Simulation summary

DFT-r2SCAN gives CoO4Ta (space group I4_1md) a shear modulus of 119 GPa and a Young's modulus of 308 GPa.

r2SCAN+U+rVV10 predicts that LiCa2Mg12Ni4AlO20 (space group C2/m) has a shear modulus of 121 GPa and a Young's modulus of 293 GPa.

r2SCAN+rVV10 predicts that Bi3SbS6 (space group P21/m) has a shear modulus of 14.6 GPa and a Young's modulus of 39.3 GPa.

r2SCAN+rVV10 gives Cd2HgSe2Te (space group Cmc2_1) a shear modulus of 13 GPa and a Young's modulus of 37 GPa.

DFT-r2SCAN predicts that Nb4SbSi2Ti (space group I4/mcm) has a shear modulus of 112 GPa and a Young's modulus of 280 GPa.

r2SCAN+rVV10 predicts that Ba5P3 (space group Pnma) has a shear modulus of 16 GPa and a Young's modulus of 41 GPa.

DFT-r2SCAN gives Hf2N7Sc6 (space group Fm-3m) a shear modulus of 157 GPa and a Young's modulus of 377 GPa.

DFT-r2SCAN gives RbBa4Nb13O22 (space group I4mm) a shear modulus of 102 GPa and a Young's modulus of 257 GPa.

DFT-r2SCAN gives Ir4Mn (space group I4/m) a shear modulus of 180 GPa and a Young's modulus of 449 GPa.

r2SCAN+rVV10 gives Pb7GdTh7CmCl48 (space group P3) a shear modulus of 8 GPa and a Young's modulus of 22 GPa.

DFT-r2SCAN predicts that neodymium aluminate (NdAlO3) (space group Cmcm) has a shear modulus of 65 GPa and a Young's modulus of 167 GPa.

DFT-r2SCAN predicts that HfLaN2 (space group R-3m) has a shear modulus of 125 GPa and a Young's modulus of 309 GPa.

DFT-PBEsol gives CaF4Mn (space group P2_1/c) a shear modulus of 30 GPa and a Young's modulus of 78 GPa.

DFT-r2SCAN gives As4GaK (space group Pnma) a shear modulus of 24 GPa and a Young's modulus of 58 GPa.

DFT-r2SCAN gives B8Rh (space group P-3m1) a shear modulus of 122 GPa and a Young's modulus of 309 GPa.

DFT-r2SCAN predicts that norsethite barium magnesium carbonate (space group R-3m) has a shear modulus of 37 GPa and a Young's modulus of 96 GPa.

r2SCAN+D4 predicts that BiCuOS (space group P4/nmm) has a shear modulus of 40 GPa and a Young's modulus of 106 GPa.

DFT-r2SCAN predicts that N15Zr14 (space group P-3m1) has a shear modulus of 132 GPa and a Young's modulus of 336 GPa.

DFT-r2SCAN predicts that PrPt4Tl (space group I4/mmm) has a shear modulus of 32 GPa and a Young's modulus of 80 GPa.

DFT-PBEsol gives BaCd2Pd2 (space group I4/mmm) a shear modulus of 18 GPa and a Young's modulus of 50 GPa.

DFT-r2SCAN predicts that Ge2Hf2NiPS (space group P4/nmm) has a shear modulus of 95 GPa and a Young's modulus of 234 GPa.

DFT-r2SCAN predicts that La7O24Sc8Th (space group P-1) has a shear modulus of 81 GPa and a Young's modulus of 209 GPa.

DFT-r2SCAN gives GaHf4N2Sn2 (space group P-6m2) a shear modulus of 79 GPa and a Young's modulus of 199 GPa.

r2SCAN+rVV10 predicts that RuTe7S4O28 (space group P1) has a shear modulus of 22 GPa and a Young's modulus of 54 GPa.

DFT-r2SCAN gives GeIn2Li4MgS4Te4 (space group P-42m) a shear modulus of 15 GPa and a Young's modulus of 40 GPa.

DFT-r2SCAN gives AuCa8Gd15O32 (space group C2/m) a shear modulus of 42 GPa and a Young's modulus of 111 GPa.

r2SCAN+rVV10 gives Bi4InTe7 (space group P-3m1) a shear modulus of 16 GPa and a Young's modulus of 41 GPa.

r2SCAN+rVV10 gives silver gallium selenide (AgGaSe2) (space group P-4m2) a shear modulus of 17 GPa and a Young's modulus of 46 GPa.

DFT-r2SCAN gives BeN2Th (space group P2_1/c) a shear modulus of 62 GPa and a Young's modulus of 161 GPa.

DFT-r2SCAN predicts that Heusler InPd2Sc has a shear modulus of 44 GPa and a Young's modulus of 119 GPa.

DFT-PBEsol gives C2N6Zr7 (space group P4_332) a shear modulus of 157 GPa and a Young's modulus of 382 GPa.

r2SCAN+rVV10 predicts that La3NTe3 (space group Cmce) has a shear modulus of 22 GPa and a Young's modulus of 57 GPa.